Computed values

crystal, symmetry, method, worst-axis resistivity scaling figure of merit ρ_0 × λ [×10⁻¹⁶ Ω m²]
Ti6RhZn5, Immm, DFT (r2SCAN), 50.7
orthorhombic Pt4ZrMg3, "Pmma, no. 51", DFT (r2SCAN), 25.2